{"formula": "tetragonal yttrium dicarbide", "sg": "I4/mmm", "xc": "r2SCAN meta-GGA", "density [g/cc]": 4.49, "E_hull (compound itself excluded from the hull) [meV/atom]": 56, "cohesive energy of the solid [eV/atom]": 6.81, "total density of states (TDOS) at E_F [per eV per atom]": 0.25, "measured": "density = 4.58 g/cm³ (X-ray density), cohesive energy = 6.81 eV per atom (tetragonal, atomization energy from thermochemical data at 298 K)"}
{"formula": "yttrium dialuminide", "sg": "Fd-3m", "case": "(100) surface", "xc": "r2SCAN meta-GGA", "surface formation energy [J/m2]": 1.47}
{"formula": "ordered Ta0.5Nb0.5O2", "sg": "C2/m", "xc": "r2SCAN meta-GGA", "shear modulus of elasticity [GPa]": 64, "Young modulus [GPa]": 172}
{"formula": "MgAg7Zn4", "sg": "P-1", "case": "(-121) surface", "xc": "r2SCAN meta-GGA", "work function [eV]": 4.47}
{"formula": "Ge6SiO8", "sg": "F-43m", "case": "(110) surface", "xc": "band alignment in G0W0 (on r²SCAN's bands)", "remark": "the crystal distorts in a learned potential", "quasiparticle ionisation energy (IE) from G_0W_0 [eV]": 7.56, "G0W0 electron affinity [eV]": 3.36, "G0W0 valence band offset (hole barrier) from rutile TiO2 [eV]": -0.61, "minimum band offset relative to rutile TiO2 (G0W0) [eV]": -0.61, "G0W0 conduction band offset at the most stable surface relative to rutile TiO2 [eV]": 1.43}
{"formula": "Ti5Sb3", "sg": "Pnma", "xc": "DFT (PBEsol)", "formation energy [eV/atom]": -0.56}
{"formula": "Ag8Mg3Ga4WF28", "sg": "P1", "xc": "r2SCAN meta-GGA", "V/N [Å³ per atom]": 12.9}
{"formula": "YBi15O24", "sg": "Pm", "xc": "r2SCAN meta-GGA", "V/N [Å³ per atom]": 17.1}
{"formula": "thallic sulfide", "sg": "R-3m", "xc": "r²SCAN+rVV10", "V/N [Å³ per atom]": 23.2}
{"formula": "Pd5HgAs", "sg": "P4/mmm", "xc": "r2SCAN meta-GGA", "density [g/cc]": 11.74, "E_hull (compound itself excluded from the hull) [meV/atom]": -36, "cohesive energy of the solid [eV/atom]": 3.73, "total density of states (TDOS) at E_F [per eV per atom]": 0.35}
{"formula": "Pb2Ti3O8", "sg": "C2/m", "case": "interstitial Li", "xc": "the study of a defect in HSE06 (with r²SCAN+rVV10's lattice and size correction)", "E_C − E_D (HSE06) [eV]": 0.40, "ionisation energy of the defect's deepest level with respect to the nearer band edge (HSE06) [eV]": 0.40}
{"formula": "Sc3VO6", "sg": "Ibca", "xc": "r²SCAN+U", "formation energy [eV/atom]": -3.58}